{"compound": "Ti3NbAl12", "space_group": "Im-3m", "method": "WC", "remark": "doubtful: it includes the strain energy of another functional's geometry", "heat of formation [eV per atom]": -0.35}
{"compound": "HfH2Te2", "space_group": "C2/m", "method": "LDA", "remark": "doubtful: it includes the strain energy of another functional's geometry", "heat of formation [eV per atom]": -0.46}
{"compound": "AlGaS2Te", "space_group": "Pmm2, #25", "method": "HSE06", "heat of formation [eV per atom]": -0.84}
{"compound": "Sc5Ag4Cd", "space_group": "P4/mmm, #123", "method": "r2SCAN", "heat of formation [eV per atom]": -0.30}
{"compound": "lead manganese tungstate", "space_group": "Fm-3m, #225", "method": "HSE06", "remark": "doubtful: it includes the strain energy of another functional's geometry", "heat of formation [eV per atom]": -1.70}
{"compound": "BaHgZn2", "space_group": "R3m, #160", "method": "LDA", "remark": "doubtful: it includes the strain energy of another functional's geometry", "heat of formation [eV per atom]": -0.23}
{"compound": "Sr4Bi2Se", "space_group": "I4/mmm", "method": "r2SCAN", "heat of formation [eV per atom]": -1.33}
{"compound": "Y3Cd2Al7", "space_group": "R-3m", "method": "vdW-DF2", "heat of formation [eV per atom]": -0.33}
{"compound": "Rb2Sn2SbBi", "space_group": "P3m1, #156", "method": "PBEsol+D3(BJ)", "heat of formation [eV per atom]": -0.31}
{"compound": "Pt3NiTe8", "space_group": "R-3m, #166", "method": "rev-vdW-DF2", "heat of formation [eV per atom]": -0.29}
{"compound": "SrHgAs", "space_group": "P-6m2, #187", "method": "r2SCAN", "heat of formation [eV per atom]": -0.68}
{"compound": "ZrRhAu", "space_group": "I4mm", "method": "PBEsol", "heat of formation [eV per atom]": -0.68}
{"compound": "CdIn7", "space_group": "Fm-3m, #225", "method": "HSE06", "remark": "doubtful: it includes the strain energy of another functional's geometry", "heat of formation [eV per atom]": 0.01}
{"compound": "silver aluminum telluride", "space_group": "Pna21, #33", "method": "r2SCAN", "heat of formation [eV per atom]": -0.44}
{"compound": "BiIn2SbTe6", "space_group": "Cm, #8", "method": "vdW-DF3-opt1", "remark": "doubtful: it includes the strain energy of another functional's geometry", "heat of formation [eV per atom]": -0.21}
{"compound": "Au2AgSn4", "space_group": "R-3m, #166", "method": "optB88-vdW", "remark": "doubtful: it includes the strain energy of another functional's geometry", "heat of formation [eV per atom]": -0.09}